- Sc_Al at the Σ11 (113)[1-10] symmetric tilt boundary in L1_2-ordered Al3Sc, substituting on the most compressed Al site, one antisite atom per 1.11 nm²: r²SCAN (remark: not checked against measurements) segregation energy from a substitutional site in bulk Al3Sc (negative if bound) 0.07 eV